Computed values

| crystal | symmetry | case | functional | remark | result |
|---|---|---|---|---|---|
| Ho$_{4}$Pt$_{9}$Al$_{24}$ | P$\bar{1}$ | - | DFT-r2SCAN | - | shear modulus 87 GPa; Young's modulus 216 GPa |
| orthorhombic YGe (010)/cubic SrO (100) contact | - | - | r2SCAN+rVV10 with HSE06 band edges | this method failed a lab check: a barrier's change between two metals on one substrate | electron barrier 0.647 eV; hole barrier 4.13 eV |
| hexagonal TaS$_{2}$ (0001) deposited on antifluorite K$_{2}$Te (111) | - | - | r2SCAN+rVV10 | - | shortest distance across 3.23 Å; interface dipole 2.51 eV |
| P42/nmc ZrO2(100) on R-3c Cr2O3(01-12), fit 2 | - | - | r2SCAN+rVV10 with HSE06 band edges | - | valence offset (film less substrate) -0.789 eV; conduction offset (film less substrate) 0.358 eV |
| R-3m Sb2Te3(0001) on R-3m Bi2Te3(0001) | - | - | r2SCAN+rVV10 | - | work of separation 0.326 J/m²; shortest distance across 3.88 Å; interface dipole 0.0276 eV |
| hexagonal Sr (0001)/rock-salt LiF (100) contact | - | - | r2SCAN+rVV10 with HSE06 band edges | this method failed a lab check: a barrier's change between two metals on one substrate | electron barrier 4.30 eV; hole barrier 7.55 eV |
| bcc V (110) deposited on monoclinic Gd$_{3}$BiO$_{3}$ (20$\bar{1}$) | - | - | r2SCAN+rVV10 | - | shortest distance across 2.69 Å; interface dipole 0.653 eV |
| Ti$_{2}$N (110)/Hf (0001) interface | - | - | r2SCAN+rVV10 | - | work of separation 3.57 J/m²; work of adhesion (at most twice the metal's surface energy) 3.57 J/m²; contact angle 49.6 degrees; spacing 1.75 Å |
| fcc Ag (111) deposited on antifluorite K$_{2}$Te (111) | - | - | r2SCAN+rVV10 | this method failed a lab check: work of separation | work of separation 0.457 J/m² |
| monolayer PtTe2 on Ti3C2Cl2 | - | - | r2SCAN+rVV10 with HSE06 band edges | this method failed a lab check: a barrier's change between two contacts, against spectra | electron barrier 0.706 eV; hole barrier -0.0552 eV |
| tetragonal Ti$_{4}$O$_{5}$ (101) deposited on TiSi$_{2}$ (010) (Fddd) | - | - | r2SCAN+rVV10 | - | work of separation 2.97 J/m²; shortest distance across 2.24 Å; contact potential -0.988 eV |
| cubic SrF$_{2}$ (110) deposited on cubic InP (110) | - | - | r2SCAN+rVV10 | - | work of separation 0.762 J/m²; shortest distance across 2.24 Å; interface dipole -2.03 eV |
| rock-salt NaH (100) deposited on monoclinic In$_{2}$Ge$_{2}$O$_{7}$ (010) | - | - | r2SCAN+rVV10 | - | work of separation 1.30 J/m²; shortest distance across 1.78 Å; interface dipole -1.00 eV |
| β-gallia-type Ga$_{2}$O$_{3}$ (100)/Fe (110) interface | - | - | r2SCAN+rVV10 | - | spacing 2.16 Å |
| orthorhombic CaTiO$_{3}$ (001)/orthorhombic Sc$_{2}$Se$_{3}$ (001) heterojunction | - | - | r2SCAN+rVV10 with HSE06 band edges | - | valence offset (film less substrate) -2.08 eV; conduction offset (film less substrate) 0.596 eV |
| P63/mmc Tb(0001) on P63mc AlN(0001)A | - | - | r2SCAN+rVV10 | this method failed a lab check: work of separation | work of separation 3.42 J/m² |
| F-43m YNiBi(110) on F-43m YPtSb(110), fit 3 | - | - | r2SCAN+rVV10 with HSE06 band edges | - | valence offset (film less substrate) -0.250 eV; conduction offset (film less substrate) -0.674 eV |
| trigonal MgCl$_{2}$ (0001) deposited on cubic ZrO$_{2}$ (111) | - | - | r2SCAN+rVV10 | - | work of separation 0.338 J/m²; shortest distance across 3.34 Å; interface dipole -0.524 eV |
| I-42d AgGaS2(110) on Fddd InOF(100) | - | - | r2SCAN+rVV10 with HSE06 band edges | - | valence offset (film less substrate) 2.44 eV; conduction offset (film less substrate) 1.57 eV |
| delafossite PtCoO$_{2}$ (01$\bar{1}$2) deposited on hexagonal GaN (0001)B, lattice match 2 | - | - | r2SCAN+rVV10 | this method failed a lab check: work of separation | work of separation 2.04 J/m² |
| cubic Ir (110) deposited on TaN (10$\bar{1}$0) (P$\bar{6}$m2) | - | - | r2SCAN+rVV10 | - | work of separation 3.10 J/m²; shortest distance across 2.03 Å; contact potential -0.230 eV |
| BiMg$_{9}$In$_{15}$Sn$_{7}$N$_{32}$ | Cm | - | DFT-r2SCAN | - | net moment 0.0 μB per atom |
| InGaAs (In content 43.75%)/InAlAs (In content 37.5%) heterojunction, (001) orientation, at the in-plane lattice constant of In$_{0.5}$Al$_{0.5}$As | - | - | HSE06 + SOC | - | electron barrier from the first layer into the second 0.668 eV; hole barrier from the first layer into the second 0.316 eV; calculated first layer's gap 0.645 eV; calculated second layer's gap 1.63 eV |
| Zr$_{3}$P | I$\bar{4}$ | (130) facet | DFT-r2SCAN | - | surface energy 1.9 J/m² |